{"compound": "CuAl2Se4", "space_group": "I-42m", "method": "DFT-PBEsol", "volume per atom [Å³/atom]": 22.6}
{"compound": "TaMoPd₂", "space_group": "Cmmm", "method": "r²SCAN+SOC", "D(E) averaged from about 0.2 eV below to about 0.2 eV above EF [states/eV per atom]": 0.653, "average Fermi velocity [10⁵ m/s]": 4.222}
{"compound": "Rb₃Cr₃Te₅S", "space_group": "Cm", "method": "DFT-r2SCAN", "remark": "doubtful", "CBM effective mass [m_0]": 0.39}
{"compound": "BiGaSeTe₂", "space_group": "R3̄m", "method": "DFT (LDA)", "D(E) averaged from about 0.2 eV below to about 0.2 eV above EF [states/eV per atom]": 0.102}
{"compound": "Zn₂Ge₂P₃Sb", "space_group": "C2", "method": "DFT-r2SCAN", "volume per atom [Å³/atom]": 21.8}
{"compound": "TaMoW₂", "space_group": "Fm3̄m", "method": "rSCAN", "average Fermi velocity [10⁵ m/s]": 8.032}
{"compound": "Al₄As₃Sb", "space_group": "P3m1", "method": "SG4", "harmonic mean of the directional hole effective masses [m_0]": 0.260, "Voigt–Reuss–Hill shear modulus [GPa]": 33.36, "Young's modulus (Voigt–Reuss–Hill average) [GPa]": 85.91, "c11 [GPa]": 116.5, "c12 [GPa]": 47.07}
{"compound": "MgFeF₆", "space_group": "R3̄", "system": "under biaxial strain of +2.4% in the (0001) plane, other dimensions fixed", "method": "DFT-PBEsol", "remark": "doubtful: two programs disagree under PBEsol", "D(E) averaged from about 0.2 eV below to about 0.2 eV above EF [states/eV per atom]": 0.528, "spin polarization around the Fermi energy [%]": 99.56, "highest spin moment of any atom [μB]": 3.164}